According to CCSD(T)//ωB97X-D3(BJ), the reaction SbCl2(NCO)(g) → SbCl(NCO)(g) + Cl(g) (remark: not checked against measurements) has a dissociation energy at 0 K of 3.39 eV. At the PBE0-D3(BJ)//ωB97X-D3(BJ) level, gaseous AlBrI2 (name: bromodiiodoaluminium) shows a vertical ionization potential of 9.47 eV and an adiabatic IP of 9.34 eV. At the B3LYP-D4/C-PCM level, the wet-etch step in which aqueous HF2⁻ breaks the Y-O bond of the Y2O3 cluster model Y(OH)F(H2O)-OY(OH)2(H2O) (3 further explicit waters, etchant at 1 mol/L, a path on which the metal first binds the new group) (remark: this method missed its lab check; rough, as its top isn't a saddle; the metal has fewer neighbors than in many solids, so may react far more easily than its film; the metal may hold too few waters; ωB97M-V's barriers on metals are below measured ones; forms with a further bridge, which can be much lower, were left out) shows a Gibbs free energy rise ΔG (25 °C, between the two barrier-defining points of ωB97M-V) of 39.0 kJ mol⁻¹. According to RPBE//rev-vdW-DF2, the reaction Ir(CH3NC(CH3)NCH2)(CO)2* → Ir(CO)2* + CH3NC(CH3)NCH2* on Al/Ir-terminated IrAl(110) (remark: this method puts whole depositions too far uphill) has an energy of reaction with all species adsorbed separately of -0.76 eV. At the ωB97M-V/SMD//B3LYP-D4 level, the aqueous cleavage of the Si-N bond of SiF3-NHSiH3 (a cluster model of silicon nitride) by HF with H3O⁺ (3 further explicit waters, etchant at 1 mol/L, its parts already together, associative path) (remark: this method missed its lab check; no saddle was found, so a constrained structure stands in for it) shows a ΔG(TS3, Si–N cleavage) vs. separated reactants at 25 °C of 5.8 kJ mol⁻¹. At the rev-vdW-DF2 level, solid Hf(C5Me5)(CH6B)3 (CH6B has SMILES [BH3-]C) (molecular crystal, space group P43, 4 formula units per primitive cell, hypothetical packing copied from the Zr analogue) shows a mass density of 1.562 g/cm^3, a lattice constant a of 7.770 Å and a lattice constant c of 28.203 Å. According to r2SCAN+rVV10, TiCl4 adsorbed on Si0.5Ge0.5(100)-(2×1), with one H on each dimer atom (coverage 0.82 per nm², intact) (remark: one random arrangement of the alloy) has a Q_Bader(adsorbate), net of -0.06 e and a shift in the local vacuum level above the surface upon adsorption of 0.11 eV. According to HSE06-D3(BJ)//r2SCAN+rVV10 with a ωB97M-V cluster correction, the etch step (*O)Si(CH3)3 + H2O(g) → *OH + Si(CH3)3(OH)(g) (H2O breaking the last Si-O back bond) on α-cristobalite SiO2(101) with 4.9 single silanols per nm² (1.63 nm² cell) (remark: r2SCAN+rVV10 missed its lab check on barriers) has an activation barrier relative to the adsorbed reactants of 1.76 eV, an ETS (relative to separated reactants) of 1.13 eV and an Ea,rev (from adsorbed products) of 1.55 eV. According to r2SCAN meta-GGA, InP:Bi (F-43m, N_Bi = 3.1×10²⁰ cm⁻³, 1.56% of P sites) (periodic array of neutral dopants, at the undoped r2SCAN+rVV10 lattice, no spin-orbit coupling) (remark: not checked against measurements) has a number of free carriers each dopant contributes to the host bands of 0.00. At the transition-state theory on optB88-vdW//r2SCAN+rVV10 level, the reaction O-[C4H12NSi]* + Ti(NMe2)4 → O-Ti(NMe2)3* + [C4H12NSi]NMe2* (Ti(NMe2)4 = tetrakis(dimethylamido)titanium) at a full inhibitor layer of bis(dimethylamino)dimethylsilane (bound by SiMe2(NMe2)2 + H* → SiC4H12N* + C2H7N; 2.0 per nm²), less one molecule per cell, on amorphous TiO2 with 4.1 OH/nm² (1.46 nm² cell, gas at 10 Pa) (remark: not checked against measurements; from a constrained structure, not a true saddle; one patch of a glass that a learned potential made; the product can fall back, so it assumes a further step that takes 1 s; the true top may be higher; with estimated vibrations) shows a log10 of the site-normalized net reaction rate in s⁻¹ at 150 °C, with competing channels neglected of -11.9, a log10 of the site-normalized net reaction rate in s⁻¹ at 250 °C, with competing channels neglected of -11.1 and a log10 of the site-normalized net reaction rate in s⁻¹ at 350 °C, with competing channels neglected of -11.0. At the DD-r2SCAN level, a divacancy (V2) (Vac_Si–Vac_Si) in Si (net spin 0 μB at charge 0 and 1 μB at charge -1) (remark: may be a broken-symmetry spin state; the spin is unsure; such values missed their lab check) shows an E_rel (q = 0, from the q = -1 geometry) of 0.20 eV, a Huang–Rhys factor in charge state 0, starting from the geometry of charge state -1 of 15, an effective phonon frequency ħΩ for charge state 0 in the 0/-1 configuration coordinate diagram of 14 meV, an E_rel (q = -1, from the q = 0 geometry) of 0.17 eV, a Huang–Rhys factor in charge state -1, starting from the geometry of charge state 0 of 13 and an effective phonon frequency ħΩ for charge state -1 in the 0/-1 configuration coordinate diagram of 13 meV. At the one-shot HSE06 on r2SCAN+rVV10 orbitals and geometries level, a free-standing (11-20) film of 2 cation layers cut from α (corundum, R-3c) Al2O3 (indexed on a 4.8 × 4.8 × 13.0 Å cell, bare) (remark: not checked against measurements; it may have no barrier to the lower form; only metastable; the k-mesh can miss a band edge) shows an ionisation potential averaged over the two faces of 7.83 eV, a χ (mean of both faces) of 3.18 eV and a computed electronic band gap (counting any surface states) of 4.65 eV. According to r2SCAN meta-GGA, an O atom (bonded to 1 In, 2 Ga and 1 Zn; 3.18 Å from the defect) at an O vacancy holding one H (charge -1; as H on metal; the missing O was bonded to 2 In and 1 Zn; nearest metals In at 2.0 Å, In at 2.1 Å, Zn at 2.4 Å, Ga at 2.8 Å and Ga at 2.9 Å) in a-InGaZnO4 (remark: not checked against measurements; a learned potential made the glass; metals trap two of the electrons, and in HSE06 such forms are almost never as stable as charge +1; without the cell's charged background, about 0.2 eV higher per unit of positive charge; with the core hole its sign may differ) has an initial-state ΔBE(O 1s) vs. the O mean in the defect-free film of 0.00 eV and an initial-state oxygen 1s core-electron binding energy minus that of the same atom without the defect of -0.26 eV. At the rev-vdW-DF2 level, the NH2 adlayer on the Si-terminated CoSi2(111) surface (1.12 nm² cell) (remark: the surface itself rearranges; at best metastable in rev-vdW-DF2) shows a Φ at 13.5 adsorbates per nm² of 2.65 eV and an average Bader charge per adsorbate at a coverage of 13.5 nm⁻² of -0.72 e. According to r2SCAN meta-GGA, an O atom (bonded to 1 In and 2 Zn; to 2 In and 2 Zn without the defect; 2.00 Å from the defect) at interstitial H (charge -1; as a hydroxyl; nearest metals In at 2.5 Å, Zn at 2.7 Å, In at 2.8 Å, In at 2.8 Å and In at 3.1 Å) in a-InGaZnO (In:Ga:Zn = 2:1:3) (remark: not checked against measurements; a learned potential made the glass; it may ionize in a larger cell; metals trap two of the electrons, and in HSE06 such forms are almost never as stable as charge +1; includes a lasting rearrangement of the glass; without the cell's charged background, about 0.2 eV higher per unit of positive charge; with the core hole its sign may differ) has an initial-state ΔBE(O 1s) vs. the O mean in the defect-free film of -0.48 eV and an initial-state oxygen 1s core-electron binding energy minus that of the same atom without the defect of -0.03 eV. According to rev-vdW-DF2, the elementary step cyclo-CH(SiH)CHCHCHCH* → (Cp)* + SiH* on the Si termination of MnP-type RhSi(011) (lattice parameters b < a < c) (remark: not checked against measurements) has an energy of reaction with all species adsorbed separately of 0.51 eV.